Simulation summary

a-InGaZnO₄ (low density, 4.75 g/cc), O atom (neighbours Ga at 1.87 Å (which has 4 O), In at 2.11 Å (4 O), In at 2.12 Å (5 O); 3.29 Å from the defect) at an O vacancy (charge 0; the missing O was bonded to 3 In and 1 Ga; nearest metals In at 1.6 Å, In at 2.2 Å, In at 2.5 Å, Ga at 2.6 Å and Zn at 3.4 Å), 1 eV broadening applied, energy calibrant: measured ZnO peak by LAK with a full core hole on r2SCAN geometries (remark: not checked against measurements; a learned potential made the glass) -> O K-edge absorption cross section at the 1st of 3 peaks 1.05 Mb, σ_abs at O K-edge peak 2 of 3 0.52 Mb, peak absorption cross section σ_peak at the oxygen K edge (3rd peak out of 3) 0.54 Mb